Simulation summary

compound	symmetry	method	compression modulus [GPa]
HfZr3C	Pm-3m	GGA-PBEsol	138
Hf5Cd	P4/mmm	SevenNet-l3i5 (machine-learned potential)	93